compound	space group	system	functional	result
Co1 Cs3 H6	Fm-3m	neutral hydrogen vacancy, 30 atoms/cell	vdW-DF2	calculated width of the largest electronic gap close to EF 0.771 eV; calculated energy gap between occupied and unoccupied states 0.771 eV
Ag3Al5	P2/m	neutral Al interstitial, 32-atom cell	PBEsol	average DOS within approximately ±0.4 eV of the Fermi level 0.297 states/eV per atom